DFT results

With ωB97X-D3(BJ), we obtain for gaseous ReCl4⁻ (quintet, anion of: rhenium tetrachloride) a Re-Cl distance (center to ligand) of 2.337 Å, a smallest Cl-Re-Cl angle of 90 degrees and a largest Cl-Re-Cl angle of 173 degrees. With ωB97X-D3(BJ), we obtain for the product complex of the gas-phase abstraction ReCl5 + H → ReCl4 + HCl (quartet) a Re-Cl distance (bond that the reaction breaks) of 2.58 Å, a Re-Cl Mayer bond order (bond that the reaction breaks) of 0.40, a H-Cl distance (bond that the reaction forms) of 1.29 Å and a H-Cl Mayer bond order (bond that the reaction forms) of 0.93. With ωB97X-D3(BJ), we obtain for gaseous ReCl⁻ (sextet, anion of: rhenium monochloride) a Re-Cl distance of 2.452 Å.